r2SCAN+rVV10 run on Br₂NdO₂Pr [#99] (remark: 4f levels left out) finished: E_above_hull = 1 meV atom⁻¹, density = 6.43 g/cm3